Computed values

compound	space group	system	functional	remark	result
CaCu2Ge2	I4/mmm, no. 139	-	RPBE + Boltzmann transport	the same calculation in r2SCAN missed its lab check	a-axis phonon-limited resistivity at 373 K 18.4 μΩ cm; phonon-limited electrical resistivity along c at 373 K 9.70 μΩ cm; directionally averaged electron-phonon resistivity at 373 K 14.2 μΩ cm
D019 Al3Y	P63/mmc	-	RPBE + Boltzmann transport	the same calculation in r2SCAN missed its lab check	a-axis phonon-limited resistivity at 373 K 33.8 μΩ cm; phonon-limited electrical resistivity along c at 373 K 14.2 μΩ cm; directionally averaged electron-phonon resistivity at 373 K 23.2 μΩ cm
ThCr2Si2-type YIr2Si2	-	-	r2SCAN + Boltzmann transport	this method missed its lab check	a-axis phonon-limited resistivity at 373 K 31.8 μΩ cm; phonon-limited electrical resistivity along c at 373 K 14.2 μΩ cm; directionally averaged electron-phonon resistivity at 373 K 22.5 μΩ cm
SrCu2Ga	R-3m, no. 166	-	PBEsol + Boltzmann transport	the same calculation in r2SCAN missed its lab check	a-axis phonon-limited resistivity at 373 K 12.2 μΩ cm; phonon-limited electrical resistivity along c at 373 K 80.6 μΩ cm; directionally averaged electron-phonon resistivity at 373 K 17.1 μΩ cm
Au2Be	I4/mmm, no. 139	-	PBEsol + Boltzmann transport	the same calculation in r2SCAN missed its lab check	a-axis phonon-limited resistivity at 373 K 8.67 μΩ cm; phonon-limited electrical resistivity along c at 373 K 8.87 μΩ cm; directionally averaged electron-phonon resistivity at 373 K 8.74 μΩ cm
CrB-type HfAl	-	-	r2SCAN + spin-orbit coupling + Boltzmann transport	the same calculation in r2SCAN missed its lab check	a-axis phonon-limited resistivity at 373 K 18.8 μΩ cm; ρph along the b axis at 373 K 53.7 μΩ cm; phonon-limited electrical resistivity along c at 373 K 46.5 μΩ cm; directionally averaged electron-phonon resistivity at 373 K 32.2 μΩ cm
Zr2Al	I4/mcm	-	r2SCAN + Boltzmann transport	this method missed its lab check; the mean free path is too short for Boltzmann transport to be reliable	a-axis phonon-limited resistivity at 373 K 66.9 μΩ cm; phonon-limited electrical resistivity along c at 373 K 41.4 μΩ cm; directionally averaged electron-phonon resistivity at 373 K 55.5 μΩ cm
D022 TaNi3	I4/mmm, no. 139	-	PBEsol + Boltzmann transport	the same calculation in r2SCAN missed its lab check	a-axis phonon-limited resistivity at 373 K 10.8 μΩ cm; phonon-limited electrical resistivity along c at 373 K 15.9 μΩ cm; directionally averaged electron-phonon resistivity at 373 K 12.1 μΩ cm
tetragonal tin monophosphide	-	-	r2SCAN + Boltzmann transport	this method missed its lab check	a-axis phonon-limited resistivity at 373 K 7.80 μΩ cm; phonon-limited electrical resistivity along c at 373 K 61.0 μΩ cm; directionally averaged electron-phonon resistivity at 373 K 11.0 μΩ cm
hcp rhenium	P6_3/mmc, no. 194	-	PBEsol + Boltzmann transport	the lattice has imaginary phonons at 295 K in one or more functionals	a-axis phonon-limited resistivity at 373 K 18.0 μΩ cm; phonon-limited electrical resistivity along c at 373 K 12.6 μΩ cm; directionally averaged electron-phonon resistivity at 373 K 15.8 μΩ cm
hexagonal tantalum diboride	-	-	RPBE + Boltzmann transport	the same calculation in r2SCAN missed its lab check	a-axis phonon-limited resistivity at 373 K 15.9 μΩ cm; phonon-limited electrical resistivity along c at 373 K 15.7 μΩ cm; directionally averaged electron-phonon resistivity at 373 K 15.8 μΩ cm
CrB-type niobium monoboride	-	-	r2SCAN + Boltzmann transport	this method missed its lab check	a-axis phonon-limited resistivity at 373 K 17.1 μΩ cm; ρph along the b axis at 373 K 12.0 μΩ cm; phonon-limited electrical resistivity along c at 373 K 11.2 μΩ cm; directionally averaged electron-phonon resistivity at 373 K 13.0 μΩ cm
LiPt	P-6m2, no. 187	-	PBEsol + Boltzmann transport	the same calculation in r2SCAN missed its lab check	a-axis phonon-limited resistivity at 373 K 4.43 μΩ cm; phonon-limited electrical resistivity along c at 373 K 14.3 μΩ cm; directionally averaged electron-phonon resistivity at 373 K 5.76 μΩ cm
LiIr	P-6m2, no. 187	-	PBEsol + Boltzmann transport	the same calculation in r2SCAN missed its lab check	a-axis phonon-limited resistivity at 373 K 7.50 μΩ cm; phonon-limited electrical resistivity along c at 373 K 1880 μΩ cm; directionally averaged electron-phonon resistivity at 373 K 11.2 μΩ cm
LaPt	Cmcm	-	r2SCAN + spin-orbit coupling + Boltzmann transport	the same calculation in r2SCAN missed its lab check	a-axis phonon-limited resistivity at 373 K 27.3 μΩ cm; ρph along the b axis at 373 K 42.8 μΩ cm; phonon-limited electrical resistivity along c at 373 K 20.2 μΩ cm; directionally averaged electron-phonon resistivity at 373 K 27.4 μΩ cm
D019 MoIr3	-	-	PBEsol + Boltzmann transport	the same calculation in r2SCAN missed its lab check	a-axis phonon-limited resistivity at 373 K 17.5 μΩ cm; phonon-limited electrical resistivity along c at 373 K 17.0 μΩ cm; directionally averaged electron-phonon resistivity at 373 K 17.3 μΩ cm
YNi2Ge2	I4/mmm, no. 139	-	r2SCAN + spin-orbit coupling + Boltzmann transport	the same calculation in r2SCAN missed its lab check	a-axis phonon-limited resistivity at 373 K 37.5 μΩ cm; phonon-limited electrical resistivity along c at 373 K 19.7 μΩ cm; directionally averaged electron-phonon resistivity at 373 K 28.8 μΩ cm
CaCu5-type YCu5	-	-	PBEsol + Boltzmann transport	the same calculation in r2SCAN missed its lab check	a-axis phonon-limited resistivity at 373 K 17.6 μΩ cm; phonon-limited electrical resistivity along c at 373 K 7.74 μΩ cm; directionally averaged electron-phonon resistivity at 373 K 12.4 μΩ cm
V3B4	Immm, no. 71	-	r2SCAN + Boltzmann transport	this method missed its lab check	a-axis phonon-limited resistivity at 373 K 12.1 μΩ cm; ρph along the b axis at 373 K 15.9 μΩ cm; phonon-limited electrical resistivity along c at 373 K 15.0 μΩ cm; directionally averaged electron-phonon resistivity at 373 K 14.1 μΩ cm
Ni5Al3	Cmmm	with the a axis shorter than b	r2SCAN + Boltzmann transport	this method missed its lab check	a-axis phonon-limited resistivity at 373 K 14.2 μΩ cm; ρph along the b axis at 373 K 24.2 μΩ cm; phonon-limited electrical resistivity along c at 373 K 14.2 μΩ cm; directionally averaged electron-phonon resistivity at 373 K 16.5 μΩ cm
S-phase Al2CuMg	-	-	RPBE + Boltzmann transport	the same calculation in r2SCAN missed its lab check	a-axis phonon-limited resistivity at 373 K 7.77 μΩ cm; ρph along the b axis at 373 K 12.0 μΩ cm; phonon-limited electrical resistivity along c at 373 K 7.21 μΩ cm; directionally averaged electron-phonon resistivity at 373 K 8.55 μΩ cm
Ca2MgPd2	Immm, no. 71	-	r2SCAN + Boltzmann transport	this method missed its lab check	a-axis phonon-limited resistivity at 373 K 7.72 μΩ cm; ρph along the b axis at 373 K 9.12 μΩ cm; phonon-limited electrical resistivity along c at 373 K 11.3 μΩ cm; directionally averaged electron-phonon resistivity at 373 K 9.15 μΩ cm
Al8Mo3	C2/m, no. 12	-	RPBE + Boltzmann transport	the same calculation in r2SCAN missed its lab check; it has a gap in HSE06, so may be no metal	intrinsic (phonon) resistivity ρxx along a at 373 K 233 μΩ cm; electron–phonon-limited resistivity ρyy(373 K) along b 468 μΩ cm; phonon-limited resistivity at 373 K, zz component 248 μΩ cm; phonon-limited resistivity at 373 K, xz component -64.4 μΩ cm; directionally averaged electron-phonon resistivity at 373 K 270 μΩ cm
NiAs-type PtPb	-	-	RPBE + Boltzmann transport	the same calculation in r2SCAN missed its lab check	a-axis phonon-limited resistivity at 373 K 22.7 μΩ cm; phonon-limited electrical resistivity along c at 373 K 43.3 μΩ cm; directionally averaged electron-phonon resistivity at 373 K 27.0 μΩ cm
tetragonal pentatungsten trisilicide	-	-	r2SCAN + spin-orbit coupling + Boltzmann transport	the same calculation in r2SCAN missed its lab check; the mean free path is too short for Boltzmann transport to be reliable	a-axis phonon-limited resistivity at 373 K 72.2 μΩ cm; phonon-limited electrical resistivity along c at 373 K 99.0 μΩ cm; directionally averaged electron-phonon resistivity at 373 K 79.4 μΩ cm
Al2NiSc	Cmcm, no. 63	-	RPBE + Boltzmann transport	the same calculation in r2SCAN missed its lab check	a-axis phonon-limited resistivity at 373 K 17.3 μΩ cm; ρph along the b axis at 373 K 31.0 μΩ cm; phonon-limited electrical resistivity along c at 373 K 36.5 μΩ cm; directionally averaged electron-phonon resistivity at 373 K 25.6 μΩ cm
CuAu-type MgIn	-	-	PBEsol + Boltzmann transport	the same calculation in r2SCAN missed its lab check	a-axis phonon-limited resistivity at 373 K 6.10 μΩ cm; phonon-limited electrical resistivity along c at 373 K 7.60 μΩ cm; directionally averaged electron-phonon resistivity at 373 K 6.53 μΩ cm
LuGe2	Cmcm	-	r2SCAN + spin-orbit coupling + Boltzmann transport	the same calculation in r2SCAN missed its lab check	a-axis phonon-limited resistivity at 373 K 28.8 μΩ cm; ρph along the b axis at 373 K 60.1 μΩ cm; phonon-limited electrical resistivity along c at 373 K 21.3 μΩ cm; directionally averaged electron-phonon resistivity at 373 K 30.5 μΩ cm
CrB-type scandium monosilicide	Cmcm, no. 63	-	PBEsol + Boltzmann transport	the same calculation in r2SCAN missed its lab check	a-axis phonon-limited resistivity at 373 K 58.4 μΩ cm; ρph along the b axis at 373 K 37.4 μΩ cm; phonon-limited electrical resistivity along c at 373 K 11.1 μΩ cm; directionally averaged electron-phonon resistivity at 373 K 22.5 μΩ cm
W2CoB2	Immm, no. 71	-	r2SCAN + spin-orbit coupling + Boltzmann transport	the same calculation in r2SCAN missed its lab check	a-axis phonon-limited resistivity at 373 K 27.6 μΩ cm; ρph along the b axis at 373 K 20.8 μΩ cm; phonon-limited electrical resistivity along c at 373 K 37.1 μΩ cm; directionally averaged electron-phonon resistivity at 373 K 27.0 μΩ cm
tetragonal diplatinum silicide	-	-	RPBE + Boltzmann transport	the same calculation in r2SCAN missed its lab check	a-axis phonon-limited resistivity at 373 K 6.76 μΩ cm; phonon-limited electrical resistivity along c at 373 K 4.83 μΩ cm; directionally averaged electron-phonon resistivity at 373 K 5.97 μΩ cm
MnP-type nickel monosilicide	Pnma, no. 62	-	r2SCAN + Boltzmann transport	this method missed its lab check	a-axis phonon-limited resistivity at 373 K 11.4 μΩ cm; ρph along the b axis at 373 K 12.5 μΩ cm; phonon-limited electrical resistivity along c at 373 K 12.2 μΩ cm; directionally averaged electron-phonon resistivity at 373 K 12.0 μΩ cm